{"formula": "hydroxylated α-cristobalite SiO2(101) (single silanols, 4.9 OH/nm²)", "case": "N atom (in a molecule with no bond to the surface; bonded to 2 C and Zr; one of 4 alike) of intact adsorbed Zr(NMe2)4, surface coverage 0.61 nm⁻²", "xc": "HSE06 ΔSCF on r2SCAN+rVV10 geometries", "remark": "its lab check passed, but had no case like this; at best metastable, as a reacted form is lower", "N 1s core-level binding energy (CLBE, from the surface's pre-adsorption vacuum level, aligned to one measured peak) [eV]": 403.57}
{"formula": "aminated monoclinic HfO2(001), with 3.8 bridging NH2 and 3.8 bridging OH per nm²", "case": "surface N atom (bonded to 2 H, and to W of the adsorbate; 3.4 Å above the adsorbate-free surface's top heavy atom) beside reacted WF6 (split into F5H2NW (with NH2 from the slab, on Hf and O) and F (on Hf)), coverage 0.95 per nm²", "xc": "PBEsol ΔSCF on r2SCAN+rVV10 geometries", "remark": "its lab check passed, but had no case like this; the surface is metastable, as it has a lower form; other products may be lower; less sure, as electrons probably drifted into a level that the hole pulls down", "N 1s core-level binding energy (CLBE, from the surface's pre-adsorption vacuum level, aligned to one measured peak) [eV]": 403.04}
{"formula": "clean Ru(0001) surface", "case": "N atom (bonded to 2 C and Zr, and to Ru of the surface; one of 3 alike) of intact adsorbed Zr(NEtMe)4, surface coverage 0.63 nm⁻²", "xc": "r2SCAN ΔSCF on r2SCAN+rVV10 geometries", "remark": "its lab check passed, but had no case like this", "N 1s core-level binding energy relative to E_F (calibrated against one experimental peak) [eV]": 398.53}
{"formula": "bare C54-TiSi2(001)", "case": "N atom (bonded to 2 C and W) of intact adsorbed W(NtBu)2(NMe2)2, coverage 0.64 per nm²", "xc": "RPBE ΔSCF on r2SCAN+rVV10 geometries", "remark": "its lab check passed, but had no case like this; the thin slab distorts; the surface is metastable, as it has a lower form; partly dissociated, with a bond stretched by over 18%; a bond of the surface opens", "N 1s core-level binding energy relative to E_F (calibrated against one experimental peak) [eV]": 397.69}
{"formula": "bare Ir(111)", "case": "N atom (in C8H24N4Ta; bonded to 2 C and Ta, and to Ir of the surface; one of 2 alike) of the adsorbed product of the step Ta(NMe2)5 → Ta(NMe2)4* + NMe2*, coverage 0.98 per nm²", "xc": "RPBE ΔSCF on r2SCAN+rVV10 geometries", "remark": "its lab check passed, but had no case like this; the product may have lower forms", "N 1s core-level binding energy relative to E_F (calibrated against one experimental peak) [eV]": 398.29}
{"formula": "amorphous InGaZnO4 surface with OH at an areal density of 6.9 nm⁻²", "case": "N atom (in C8H18N2W; bonded to C and W) of the adsorbed product of the step O-H* + O-W(NtBu)2(NMe2)* → (O)2W(NtBu)2* + HNMe2 (earlier: W(NtBu)2(NMe2)2 binds at O-H and loses NMe2 as HNMe2), surface coverage 0.86 nm⁻²", "xc": "r2SCAN ΔSCF on r2SCAN+rVV10 geometries", "remark": "its lab check passed, but had no case like this; one small patch, and a learned potential made the glass; the surface is metastable, as it has a lower form; the product may have lower forms", "N 1s core-level binding energy (CLBE, from the surface's pre-adsorption vacuum level, aligned to one measured peak) [eV]": 402.00}
{"formula": "clean TiN(100) slab", "case": "surface N atom (bonded to 5 Ti, and to Al of the adsorbate; level with the adsorbate-free surface's top heavy atom) beside the adsorbed product of the step AlEt3 → AlEt2* + Et*, surface coverage 0.86 nm⁻²", "xc": "PBEsol ΔSCF on r2SCAN+rVV10 geometries", "remark": "its lab check passed, but had no case like this; the product may have lower forms", "N 1s core-level binding energy relative to E_F (calibrated against one experimental peak) [eV]": 397.38, "E_B(N 1s) − E_B(substrate N 1s) [eV]": -0.05}
{"formula": "NH2- and NH-covered beta-phase Si3N4(0001) (6.0 and 6.0 per nm², respectively)", "case": "surface N atom (bonded to H and Si, and to Si of the adsorbate; donating an H bond to N; level with the adsorbate-free surface's top heavy atom) beside the adsorbed product of the step N-SiH(NMe2)2* + N2H4 → N-SiH(NMe2)(NHNH2)* + HNMe2 (earlier: SiH(NMe2)3 binds at N-H and loses NMe2 as HNMe2), surface coverage 0.67 nm⁻²", "xc": "PBEsol ΔSCF on r2SCAN+rVV10 geometries", "remark": "its lab check passed, but had no case like this; the product may have lower forms", "N 1s core-level binding energy (CLBE, from the surface's pre-adsorption vacuum level, aligned to one measured peak) [eV]": 401.41, "E_B(N 1s) − E_B(substrate N 1s) [eV]": 0.86}
{"formula": "amorphous Al2O3 surface with OH at an areal density of 7.2 nm⁻²", "case": "N atom (bonded to C and W; accepting an H bond from O) of intact adsorbed W(NtBu)2(NMe2)2, surface coverage 0.45 nm⁻²", "xc": "HSE06 ΔSCF on r2SCAN+rVV10 geometries", "remark": "its lab check passed, but had no case like this; one small patch, and a learned potential made the glass; the surface is metastable, as it has a lower form; at best metastable, as a reacted form is lower", "N 1s core-level binding energy (CLBE, from the surface's pre-adsorption vacuum level, aligned to one measured peak) [eV]": 402.37}
{"formula": "surface-hydroxylated anatase TiO2(001) (4.7 OH_t/nm²)", "case": "N atom (bonded to 2 H and N, and to Ti of the surface; one of 2 alike) of intact adsorbed N2H4, surface coverage 0.78 nm⁻²", "xc": "HSE06 ΔSCF on r2SCAN+rVV10 geometries", "remark": "the real surface's full reconstruction is left out", "N 1s core-level binding energy (CLBE, from the surface's pre-adsorption vacuum level, aligned to one measured peak) [eV]": 406.72}
{"formula": "amorphous Al2O3/amorphous InGaZnO4 heterostructure", "case": "added N atom (bonded to 3 Al at 1.82 to 2.00 Å and 1 In at 2.16 Å; 2.6 Å into the amorphous Al2O3 from the interface) at an O vacancy with added N (charge -1; 2.6 Å into the amorphous Al2O3 from the interface) in a stack", "xc": "PBEsol ΔSCF on HSE06 geometries", "remark": "atoms' shifts narrowly missed their lab check; one small model of the interface; includes a wider rearrangement of the stack", "core-level N 1s binding energy (on a scale that puts the mean O 1s line of the amorphous Al2O3 at 531 eV, calibrated to one measured line of each element) [eV]": 396.31}
{"formula": "clean Cu(111) surface", "case": "N atom (bonded to 2 C and Ge; N-C 1.44 to 1.45 Å, N-Ge 1.82 Å; one of 2 alike) of intact adsorbed Ge(NMe2)4, surface coverage 1.14 nm⁻²", "xc": "PBEsol ΔSCF on r2SCAN+rVV10 geometries", "remark": "its lab check passed, but had no case like this; the hole is probably overscreened in this small cell", "N 1s core-level binding energy relative to E_F (calibrated against one experimental peak) [eV]": 399.44}
{"formula": "silicon (100) surface (2×1) whose dimers each carry one hydrogen atom and one NH2 group, with all the groups on the same side of the row", "case": "surface N atom (bonded to H and Si, and to Si of the adsorbate; donating an H bond to N; 0.1 Å below the adsorbate-free surface's top heavy atom) beside the adsorbed product of the step N-H* + SiH2Cl2 → N-SiH2Cl* + HCl, surface coverage 0.85 nm⁻²", "xc": "r2SCAN ΔSCF on r2SCAN+rVV10 geometries", "remark": "its lab check passed, but had no case like this; the product may have lower forms", "N 1s core-level binding energy (CLBE, from the surface's pre-adsorption vacuum level, aligned to one measured peak) [eV]": 402.05}
{"formula": "pristine (010) facet of β-phase Ga2O3", "case": "N atom (bonded to 2 C and Si, and to Ga of the surface) of intact adsorbed SiMe3(NMe2), surface coverage 0.73 nm⁻²", "xc": "r2SCAN ΔSCF on r2SCAN+rVV10 geometries", "remark": "its lab check passed, but had no case like this; the surface is metastable, as it has a lower form", "N 1s core-level binding energy (CLBE, from the surface's pre-adsorption vacuum level, aligned to one measured peak) [eV]": 405.59}
{"formula": "hydroxylated wurtzite ZnO(0001), with 5.6 bridging OH per nm²", "case": "N atom (bonded to 3 H, and to Zn of the surface; donating 2 H bonds to O) of intact adsorbed NH3, coverage 0.92 per nm²", "xc": "PBEsol ΔSCF on r2SCAN+rVV10 geometries", "remark": "the slab has an unscreened polarization field; the slab's own field lowers the top's lines by roughly 0.2 eV against the substrate's; a bond of the surface opens", "N 1s core-level binding energy (CLBE, from the surface's pre-adsorption vacuum level, aligned to one measured peak) [eV]": 402.67}
{"formula": "clean Cu2O(111) slab", "case": "N atom (bonded to 2 H and C, and to Cu of the surface) of intact adsorbed aniline, surface coverage 0.81 nm⁻²", "xc": "r2SCAN ΔSCF on r2SCAN+rVV10 geometries", "remark": "its lab check passed, but had no case like this; another termination may be more stable; the surface is metastable, as it has a lower form; includes a rearrangement of the slab", "N 1s core-level binding energy (CLBE, from the surface's pre-adsorption vacuum level, aligned to one measured peak) [eV]": 406.16}
{"formula": "hydroxylated (111) surface of bixbyite-type In2O3 with a bridging OH coverage of 3.4 nm⁻²", "case": "N atom (in NH2; bonded to 2 H, and to 2 In of the surface) of the adsorbed product of the step OH* + NH3 → NH2* + H2O, surface coverage 0.56 nm⁻²", "xc": "HSE06 ΔSCF on r2SCAN+rVV10 geometries", "remark": "the product may have lower forms", "N 1s core-level binding energy (CLBE, from the surface's pre-adsorption vacuum level, aligned to one measured peak) [eV]": 402.36}
{"formula": "Mo(110)/monoclinic HfO2(010)/Mo(110) stack", "case": "added N atom (bonded to 3 Mo at 2.08 to 2.26 Å and 2 Hf at 2.20 to 2.24 Å; 1.4 Å outside the electrode's outer plane) at N on O's site (1.4 Å outside the electrode's outer plane) in a stack", "xc": "r2SCAN ΔSCF", "remark": "atoms' shifts narrowly missed their lab check; one small model of the interface; the oxide's binding energies are probably too high", "Fermi-level-referenced N 1s binding energy (calibrated with one measured line) [eV]": 396.89}
{"formula": "hydroxyl-covered monoclinic ZrO2(-111) with a bridging OH density of 4.5 × 10¹⁴ cm⁻²", "case": "N atom (in C12H29N3Ta; bonded to 2 C and Ta; N-C 1.46 to 1.47 Å, N-Ta 2.02 Å) of the adsorbed product of the step O-H* + Ta(NtBu)(NEt2)3 → O-Ta(NtBu)(NEt2)2* + HNEt2, surface coverage 0.75 nm⁻²", "xc": "r2SCAN ΔSCF on r2SCAN+rVV10 geometries", "remark": "its lab check passed, but had no case like this; the product may have lower forms", "N 1s core-level binding energy (CLBE, from the surface's pre-adsorption vacuum level, aligned to one measured peak) [eV]": 402.30}
{"formula": "clean InP(110) slab", "case": "N atom (bonded to 2 C and Hf, and to In of the surface) of intact adsorbed HfCp(NMe2)3, surface coverage 0.68 nm⁻²", "xc": "HSE06 ΔSCF on r2SCAN+rVV10 geometries", "remark": "its lab check passed, but had no case like this", "N 1s core-level binding energy (CLBE, from the surface's pre-adsorption vacuum level, aligned to one measured peak) [eV]": 403.35}
{"formula": "TaN(100) (cubic, clean, distorted)", "case": "N atom (in C6H18N3Sn; bonded to 2 C and Sn, and to Ta of the surface; one of 2 alike) of reacted Sn(NMe2)4 (split into C6H18N3Sn (on Ta) and C2H6N (on Ta)), surface coverage 0.65 nm⁻²", "xc": "PBEsol ΔSCF on r2SCAN+rVV10 geometries", "remark": "its lab check passed, but had no case like this; the thin slab distorts; the surface is metastable, as it has a lower form; the slab is probably too thin, so it may be 0.4 eV off; other products may be lower", "N 1s core-level binding energy relative to E_F (calibrated against one experimental peak) [eV]": 399.25, "E_B(N 1s) − E_B(substrate N 1s) [eV]": 0.61}
{"formula": "clean GaN(10-10) slab", "case": "surface N atom (bonded to 4 Ga; 0.1 Å below the adsorbate-free surface's top heavy atom) beside reacted NF3 (split into N2 (with N from the slab, on Ga) and 3 × F (on Ga)), surface coverage 1.01 nm⁻²", "xc": "r2SCAN ΔSCF on r2SCAN+rVV10 geometries", "remark": "its lab check passed, but had no case like this; other products may be lower", "N 1s core-level binding energy (CLBE, from the surface's pre-adsorption vacuum level, aligned to one measured peak) [eV]": 401.47, "E_B(N 1s) − E_B(substrate N 1s) [eV]": -0.32, "initial-state N 1s chemical shift referenced to the substrate signal [eV]": -0.41, "relaxation contribution to the N 1s chemical shift with respect to the substrate peak [eV]": 0.09}